Calculated properties

| compound | space group | case | measured | functional | remark | result |
|---|---|---|---|---|---|---|
| B2 ScAl | Pm-3m | +4.5% biaxial strain in the (111) plane | - | DFT-PBE | - | density of electronic states g(E) within roughly 0.2 eV on either side of the Fermi level 0.509 states/eV per atom; avg. Fermi velocity vF 4.452 10⁵ m/s; total energy per atom referenced to zero strain 44.91 meV/atom; ⟨σ∥⟩ (tension positive) 7.679 GPa |
| trigonal Hf-V compound Hf₂V | #164 | - | - | DFT-PBE | - | E_form 0.18 eV/atom |
| rhombohedral Ta-Nb-V-Mn compound TaNbV₃Mn | #160 | ε_biax = -2% in the (0001) plane | - | DFT-PBEsol | - | density of electronic states g(E) within roughly 0.2 eV on either side of the Fermi level 0.500 states/eV per atom |
| tetragonal tungsten molybdenum oxide (WMoO₆) | #123 | under an applied pressure of 7.5 GPa | - | DFT (LDA) | doubtful | density of electronic states g(E) within roughly 0.2 eV on either side of the Fermi level 0.091 states/eV per atom |
| rock-salt SnSe | Fm-3m | +1.5% uniaxial strain along [001], other dimensions held | - | DFT-PBE | - | total energy per atom referenced to zero strain 2.244 meV/atom; uniaxial stress σ (positive in tension) 1.671 GPa |
| tetragonal hafnium zirconium oxide (HfZrO₄) | #115 | biaxially strained by +2.4% in the (001) plane, cell otherwise fixed | - | DFT-PBEsol | - | lowest optical-branch frequency at the BZ center (negative for an imaginary mode) -46.62 1/cm; ⟨ε∞⟩ 5.382 |
| rhombohedral zirconium tin platinum selenide (ZrSnPtSe₆) | #146 | ε_biax = -1.6% in the (0001) plane | - | rev-vdW-DF2 | - | cell volume per atom 24.5 Å^3/atom |
| Ag2Mg2CS | P4mm | on the lattice of Na2Mg2CS | - | WC | - | electron effective mass m* 0.14 mₑ |
| tetragonal strontium hafnium titanium oxide (Sr₃HfTi₂O₉) | #123 | - | - | HSEsol | - | computed bandgap 3.21 eV |
| MnP-type FeAs | Pnma | +2.4% biaxial strain in the (010) plane | unstrained FeAs (MnP type, Pnma): ordered moment 0.5 μB (for Fe, double helix magnetic order) | DFT (LDA) | doubtful: the smearing may have much effect on the result | maximum spin magnetic moment on a single atom 0.999 μ_B |
| GeSi2O6 | C2 | +3% shear strain between [010] and [100] | - | PET-OMat-S (machine-learned potential) | - | total energy per atom referenced to zero strain 1.159 meV/atom; shear stress τ 0.911 GPa |
| Ba2SbTaO6 | R-3 | - | - | DFT-PBEsol | - | computed bandgap 1.75 eV |